Calculated properties

In experiments on AgCl (Fm-3m), the longitudinal speed of sound is 3.132 km/s (rock salt, 293 K, Hill average of single-crystal constants, ultrasonic pulse), the transverse speed of sound is 1.194 km/s (rock salt, 293 K, Hill average of single-crystal constants, ultrasonic pulse) and the Debye temperature is 183 K. Within SevenNet-0 (machine-learned potential), rock-salt AgCl (space group Fm3̄m) is found to have a longitudinal acoustic velocity (polycrystalline average) of 2.817 km s⁻¹, a polycrystalline transverse sound velocity of 0.652 km s⁻¹ and an elastic Debye temperature θ_D of 78.97 K.
Fe₃Mo (space group Pm3̄n) (with the lattice vectors of CrFe₃) was studied in PET-OMat-S (machine-learned potential), where its longitudinal acoustic velocity (polycrystalline average) equals 6.147 km s⁻¹, its polycrystalline transverse sound velocity equals 3.068 km s⁻¹ and its elastic Debye temperature θ_D equals 451.2 K.